1. CsLa2Te3(0001) surface in P63/mmc: r2SCAN+rVV10 surface energy 0.44 J/m2
2. ScInI6 in R3: DD-r2SCANH with spin-orbit coupling computed band gap Eg 2.82 eV
3. Ga(NH2)F2 in Cc: derived from HSE06, and from the study of self-trapping (r2SCAN, with the carrier's self-interaction removed), with any spin-orbit correction computed conduction band minimum relative to the small hole polaron level, with any spin-orbit correction to Eg 1.68 eV
4. copper silver selenide (AgCuSe) in C2/m: r2SCAN G-modulus 10 GPa, Young's modulus (Y) 27 GPa